Computed values

Task: estimate the r2SCAN result for HoIrSi3 (space group I4mm).
Answer: electronic density of states N(EF) with SO coupling 0.23 per eV per atom

Task: estimate the r²SCAN+rVV10 result for Na2WS4 (space group #121).
Answer: computed min. direct gap 1.49 eV and computed band gap including spin-orbit coupling 1.48 eV

Task: estimate the r²SCAN+U result for Cs3Ag2PuCl9 (space group P-3m1).
Answer: maximum ρλ over the transport axes 238 ×10⁻¹⁶ Ω m² and degree of spin polarization of the current 99 %

Q: What does r2SCAN give for SiO2 (space group Ima2)?
A: The electron effective mass along c is 0.59 m_0, the electron effective mass along the a axis is 0.62 m_0 and the me*[010] is 0.63 m_0.
Experiment gives SiO2 (amorphous) an electron mass of 0.5 m_e (film, tunnelling effective mass, thermally grown thin oxide, Fowler-Nordheim tunnelling).

Task: estimate the r²SCAN+rVV10 result for Y3Sb2As (space group P-3m1).
Answer: electric field gradient Vzz at Sb 0.04 ×10²¹ V/m², quadrupole asymmetry parameter for antimony 0.00, absolute value of the nuclear quadrupole coupling constant of antimony 0.557 MHz, highest Sb NQR frequency 0.167 MHz, electric field gradient Vzz at As -1.19 ×10²¹ V/m² and quadrupole asymmetry parameter for arsenic 0.00

Q: What does r2SCAN give for RbAmW2O8 (space group #15)?
A: The number of electrons in occupied 4p states per Rb atom is 6.0, the Rb 4p-band center vs. VBM (occupied states) is -10.10 eV, the number of electrons in occupied 6d states per Am atom is 1.1, the Am 6d-band center vs. VBM (occupied states) is -4.64 eV, the number of electrons in occupied 5f states per Am atom is 6.2 and the Am 5f-band center vs. VBM (occupied states) is -0.50 eV.

Task: estimate the HSE06 result for CuAsTe (space group C2/m).
Answer: computed band-gap energy 0.00 eV

Q: What does r2SCAN give for Hf2Rh5Ge (space group #55)?
A: The absolute value of the nuclear quadrupole coupling constant of germanium is 29.4 MHz and the highest Ge NQR frequency is 4.78 MHz.

Q: What does r2SCAN give for LiBC4N4 (space group #215)?
A: The energy above the convex hull is 442 meV/atom, the cohesion energy is 5.77 eV/atom and the density is 1.22 g/cm³.
In experiments on LiBC4N4 (P-43m), the density is 1.228 g/cm³ (cubic, calculated from X-ray cell).

Q: What does r²SCAN+rVV10 give for Rb2Ag2NpSe4 (space group C2/m)?
A: The minimum Ag–Se interatomic distance is 2.63 Å, the minimum Np–Se interatomic distance is 2.84 Å and the minimum Rb–Se interatomic distance is 3.45 Å.

Task: estimate the r2SCAN result for Ba3AgGa4 (space group #59).
Answer: number of electrons in occupied 4p states per Ga atom 2.6 and Ga 4p-band center vs. EF (occupied states) -1.85 eV

Task: estimate the r2SCAN result for Ni3VSe3S (space group #160).
Answer: electric field gradient Vzz at Ni 1.91 ×10²¹ V/m², quadrupole asymmetry parameter for nickel 0.30, absolute value of the nuclear quadrupole coupling constant of nickel 7.48 MHz, highest Ni NQR frequency 3.79 MHz, electric field gradient Vzz at V -0.71 ×10²¹ V/m² and quadrupole asymmetry parameter for vanadium 0.00

Task: estimate the r2SCAN result for ZrInAl (space group #141).
Answer: minimum Zr–Al interatomic distance 2.88 Å and shortest In–In distance 3.04 Å

Q: What does r2SCAN give for Ag2TcF7 (space group #15)?
A: The antiferromagnetic transition temperature is 5.2 K, the T_MFA is 9.6 K, the Curie–Weiss temperature is -9.9 K, the spin wave (SW) bandwidth WSW is 3.1 meV, the highest magnon speed is 1.6 km s⁻¹ and the slowest magnon speed is 0.64 km s⁻¹.

Q: What does r2SCAN give for Y2ScAl2 (space group #71)?
A: The ωp is 2.32 eV, the √⟨v_F²⟩ is 3.16 ×10⁵ m/s, the ρ0 × λ is 31.9 ×10⁻¹⁶ Ω m², the lowest Drude plasma frequency is 1.78 eV, the highest plasma frequency ωp in any direction is 2.96 eV and the best-axis ρλ is 22.1 ×10⁻¹⁶ Ω m².

Task: estimate the r²SCAN shifted to the HSE06 gap+SOC result for PbTe (space group #194).
Answer: computed absorption onset energy minus bandgap 0.14 eV, photon energy hν at the 10 per micron onset of direct absorption 1.33 eV, direct optical absorption coefficient α at λ = 589 nm 57 per μm and photovoltaic efficiency limit of a 0.5 μm film from direct optical transitions 13.2 %

Q: What does r²SCAN+U give for CuNi2F6 (space group P42/mnm)?
A: The largest on-site spin moment (sphere-integrated) is 1.74 μB, the average spin splitting within 1 eV below the valence band maximum is 0.050 eV, the mean spin splitting ⟨ΔEs⟩ of the empty bands (lowest 1 eV) is 0.068 eV and the ΔE (lowest non-altermagnetic order minus lowest altermagnetic order) is 2.9 meV per magnetic atom.

Task: estimate the r²SCAN+rVV10 result for TlCaI3 (space group #63).
Answer: E(VB) − E(VB−1) 0.00 eV

Task: estimate the r2SCAN result for Ca5Rh2 (space group #12).
Answer: ωp 3.35 eV, √⟨v_F²⟩ 4.50 ×10⁵ m/s, ρ0 × λ 21.1 ×10⁻¹⁶ Ω m², lowest Drude plasma frequency 2.66 eV, highest plasma frequency ωp in any direction 4.04 eV and best-axis ρλ 15.5 ×10⁻¹⁶ Ω m²

Q: What does r²SCAN+rVV10 give for Ag4CuCl5 (space group #160)?
A: The computed min. direct gap is 0.46 eV.

Task: estimate the r2SCAN result for Mg4Al3 (space group #12).
Answer: R at λ = 450 nm 88 %, R at λ = 550 nm 87 %, R at λ = 633 nm 86 % and R at λ = 650 nm 85 %

Q: What does r2SCAN give for Ag6ZnGa (space group #2)?
A: The imaginary part of the dielectric constant due to interband transitions at 0.5 eV is 78, the imaginary part of the dielectric constant due to interband transitions at 0.75 eV is 57, the imaginary part of the dielectric constant due to interband transitions at 1 eV is 42, the imaginary part of the dielectric constant due to interband transitions at 1.25 eV is 24, the imaginary part of the dielectric constant due to interband transitions at 1.5 eV is 15 and the imaginary part of the dielectric constant due to interband transitions at 2 eV is 8.2.

Task: estimate the r²SCAN+rVV10 result for LaCuSe2 (space group #14).
Answer: stiffness matrix element C44 22.7 GPa, stiffness matrix element C55 37.8 GPa, stiffness matrix element C66 22.5 GPa, stiffness matrix element C15 -6.1 GPa, stiffness matrix element C25 8.6 GPa and stiffness matrix element C35 -5.7 GPa

Task: estimate the r²SCAN+rVV10 result for CuAuSn2Se4 (space group #42).
Answer: unscreened Drude plasma energy 2.73 eV, minimum unscreened plasma energy over polarizations 1.91 eV, energy of the lowest-lying plasmon 15.92 eV, percentage of solar radiation absorbed by an opaque slab 57 %, visible light transmittance of a 10 nm film 42 % and width of the hyperbolic region 0.70 eV

Task: estimate the r²SCAN+rVV10 result for CsBaPSe4 (space group #11).
Answer: electron DOS effective mass 0.73 m_0, Nc at 300 K 1.6e+19 per cm³, energy distance from the lowest conduction band to the next 0.53 eV, effective mass of holes 1.0 m_0, density-of-states mass md* for holes 2.5 m_0 and effective density of states in the valence band at 300 K 9.9e+19 per cm³

Task: estimate the r²SCAN+SOC result for Rb3FeO3 (space group C2/m).
Answer: magnetic anisotropy constant K 0.019 MJ/m³ and MCA energy 0.016 meV per magnetic atom

Q: What does r2SCAN give for IrB2 (space group #59)?
A: The B0 is 291 GPa.

Task: estimate the r²SCAN+rVV10 result for K2NaPmBr6 (space group P21/c).
Answer: electric field gradient Vzz at K -0.75 ×10²¹ V/m², quadrupole asymmetry parameter for potassium 0.54, absolute value of the nuclear quadrupole coupling constant of potassium 1.10 MHz, highest K NQR frequency 0.576 MHz, electric field gradient Vzz at Na 0.167 ×10²¹ V/m² and quadrupole asymmetry parameter for sodium 0.65

Task: estimate the r²SCAN+rVV10 result for Bi2SbSe3 (space group #164).
Answer: B0 35 GPa

Task: estimate the r²SCAN+rVV10 shifted to the HSE06 gap result for AuPCl4 (space group P21/c).
Answer: refractive index along a* (λ = 589 nm) 2.03, refractive index along the b axis at 589 nm 2.06 and index of refraction for c-polarized light (589 nm) 2.27

Task: estimate the r2SCAN result for LaMgZnIn (space group #216).
Answer: B0 52 GPa

Q: What does r2SCAN give for Ba7CaIr2O12 (space group #155)?
A: The effective density of states in the valence band at 300 K is 8.8e+19 per cm³, the separation of the two highest valence bands in the VBM spin channel is 0.05 eV and the magnitude of the VBM offset between spin channels is 0.15 eV.